First-principles data

- Ru substituting for Si at the (211) twin boundary in C11b WSi2, solute on the Si site 2.5 Å away from the interface plane, boundary area of 0.85 nm² per solute atom: r2SCAN (remark: not checked against measurements) energy change on moving the solute from a substitutional site in bulk WSi2 to the segregation site -1.01 eV
- a-In–Ga–Zn–O with cation ratio In:Ga:Zn = 3:1:2, O atom (neighbours Zn at 2.02 Å (which has 5 O), In at 2.11 Å (5 O), In at 2.19 Å (5 O), In at 2.21 Å (5 O); 2.55 Å from the defect) at an O vacancy holding two H (charge 0; as two H on metals; the missing O was bonded to 4 In; nearest metals In at 2.1 Å, In at 2.2 Å, In at 2.5 Å, In at 2.5 Å and Ga at 3.6 Å): r2SCAN (remark: not checked against measurements; a learned potential made the glass; with the core hole its sign may differ) initial-state O 1s core-level shift (CLS) from the mean O binding energy in the defect-free film 0.29 eV, O 1s binding energy shift in the initial-state approximation, relative to the same atom without the defect 0.54 eV
- 3C-GaP, pair made of gallium-site silicon and gallium-site silicon, charge +1, C2v symmetry, local vibrational mode: the 6th highest of 6, mostly of atoms other than the defect's Si and Si, in a phonon gap: r2SCAN kinetic energy fraction of the mode localized on the 4th largest contributor of the 4 P neighbors at 2.28 Å from the defect Si 0.04, fraction of the mode's kinetic energy on the other of the two defect Si atoms 0.03, kinetic energy distribution (KED) fraction for one of the two Si atoms in the defect 0.03
- bulk ZnSe (F-43m) in which Al substitutes for 6.25% of the Zn (N_Al = 1.4×10²¹ cm⁻³), neutral dopants in a periodic supercell, undoped r2SCAN lattice parameters, without SOC: HSE06 on r²SCAN geometries (remark: not checked against measurements; the sampled k-points may miss some valleys) EF − EC (undoped host with the same number of electrons in jellium) 1.482 eV
- (001)-(2×1) surface of Si, clean away from the reaction site, reaction CH2* → CH* + H* (decomposition of an adsorbed fragment; the group's H moves to a surface Si atom that is two bonds from its site) bridging the two atoms of one dimer (Si and Si), in-plane supercell area 2.36 nm²: rev-vdW-DF2//r²SCAN+rVV10 (remark: not checked against measurements) reaction energy, E(products) − E(reactants) 0.62 eV, E_rxn to the product, at the best site located 0.54 eV
- H-covered In0.5Ga0.5P(001)-2×2, reaction SiH4(g) + H* → SiH3* + H2(g) (exchange with a surface group; the molecule's H atom bonds to the surface group's H atom, and the rest of the molecule stays on the surface) at a surface P atom, one H on each dimer, 1.28 nm² cell: r²SCAN+rVV10 (remark: one random arrangement of the alloy) TS distance between the two H atoms that become bonded 1.11 angstrom, TS bond length of the P–H bond that is cleaved 1.61 angstrom
- Cl diffusion along the coincidence interface of Mo(110) with bcc Ta(110), matched at 9:8 surface cells, rotated by 19.5°, Ta strained by 1.1% and 1.1%: r2SCAN (remark: this method missed its lab check; an idealized interface; an atom of the conductor has entered the other material) substitutional Cl energy relative to the most stable Cl site there 0.00 eV
- layered hexagonal (held flat) AlN with Li on 2.08% of the cation sites and Hf on 4.17% of the cation sites, stress-free, one quasi-random Al45Hf2LiN48 cell: HSE06 on r²SCAN+rVV10 geometries (remark: not checked against measurements) VBO vs. wurtzite phase, anion-site alignment 0.47 eV, CBO with respect to the wurtzite phase (anion-aligned, positive if higher than in wurtzite) 0.30 eV